According to LAK, Nb3In (Pm-3n) (r2SCAN structure) (remark: the lattice has imaginary phonons at 295 K in one or more functionals) has a ballistic conductance per area (across the (001) plane) of 0.813 ×10¹⁵ S/m², a ballistic conductance per area (across the (110) plane) of 0.852 ×10¹⁵ S/m² and a ballistic conductance per area (across the (111) plane) of 0.864 ×10¹⁵ S/m². According to HSE, a substitutional chromium impurity in Ge (spin state with total moment 2 μB for defect charge 0 and 3 μB for defect charge -1) (remark: may be a broken-symmetry spin state; such values missed their lab check) has an emission width at 0 K (hole capture at charge -1) of 0.08 eV. At the HSE06 on r2SCAN geometries level, an In atom (bonded to 6 O; 3.62 Å from the defect) at an O vacancy holding one H (charge +1; as H on metal; the missing O was bonded to 1 In, 1 Ga and 2 Zn; nearest metals Zn at 1.7 Å, Zn at 1.9 Å, Ga at 2.2 Å, In at 2.5 Å and Zn at 3.1 Å) in low-density a-InGaZnO4 (ρ = 4.75 g/cm³) (remark: such values missed their lab check, which had only other elements; a learned potential made the glass; the sign means little, as η is near 1) shows a quadrupole coupling C_Q of ¹¹⁵In of -187 MHz. At the r²SCAN level, an In atom (bonded to 5 O; 3.41 Å from the defect) at interstitial H (charge +1; as a hydroxyl; nearest metals In at 2.4 Å, In at 2.8 Å, Zn at 2.8 Å, In at 2.8 Å and In at 2.9 Å) in amorphous oxide with a metal composition of In:Ga:Zn = 3:1:1 (remark: not checked against measurements; a learned potential made the glass; without the cell's charged background, about 0.2 eV higher per unit of positive charge; with the core hole its sign may differ) shows an initial-state In 1s binding-energy shift (relative to its element's mean in the defect-free film) of 0.12 eV and an initial-state In 1s binding-energy shift (relative to the same atom without the defect) of 0.01 eV.